- tetragonal tantalum nickel arsenide (TaNi7As2) in I4/mmm: r2SCAN meta-GGA mass per unit volume 9.62 g/cm^3
- orthorhombic lanthanum indium germanide (La3InGe) in Fmmm: r2SCAN meta-GGA mass per unit volume 6.64 g/cm^3
- rhombohedral Cs2B12Br12 in R-3: r2SCAN+rVV10 mass per unit volume 3.63 g/cm^3
- monoclinic CuZn(SO4)2 in C2/m: r2SCAN meta-GGA mass per unit volume 4.00 g/cm^3
- CsCuF4 in I4/mcm: r2SCAN meta-GGA mass per unit volume 3.84 g/cm^3
- LaAl12O19 in P63mc: r2SCAN meta-GGA mass per unit volume 4.26 g/cm^3
- triclinic V3W(PO4)6 in P1: r2SCAN+U mass per unit volume 3.39 g/cm^3
- HgAs2 in I4122: r2SCAN+rVV10 mass per unit volume 7.66 g/cm^3
- tetragonal potassium sodium nickel fluoride (K2NaNiF6) in I4/mmm: r2SCAN+U (remark: elastically unstable) mass per unit volume 3.35 g/cm^3
- monoclinic V3Cr2Ga2 intermetallic in C2/m: r2SCAN meta-GGA mass per unit volume 6.91 g/cm^3
- cubic cesium thallium oxide (Cs9Tl4O3) in I23: r2SCAN meta-GGA mass per unit volume 5.54 g/cm^3
- tetragonal NiPd4Zn5 intermetallic in P4/mmm: r2SCAN meta-GGA (remark: elastically unstable) mass per unit volume 10 g/cm^3
- tetragonal MgNiIn5 intermetallic in P4/mmm: r2SCAN meta-GGA (remark: elastically unstable) mass per unit volume 7.07 g/cm^3
- CaLaAu4 in I-4m2: r2SCAN meta-GGA (remark: elastically unstable) mass per unit volume 10.9 g/cm^3
- CaSbO3 in R3: r2SCAN meta-GGA mass per unit volume 5.00 g/cm^3
- tetragonal niobium molybdenum oxide (NbMo2O6) in P4_2nm: r2SCAN+U mass per unit volume 5.94 g/cm^3